Calculated properties

At the MACE-MPA-0 (machine-learned potential) level, Y5Te7 in C2/m shows a wavenumber of the lowest-lying optical phonon at the Brillouin zone centre (negative if imaginary) of 19.79 cm^-1.
According to SevenNet-0 (machine-learned potential), ZrAl2MgO6 in P-3m1 has a ΔH_f of -2.90 eV atom⁻¹.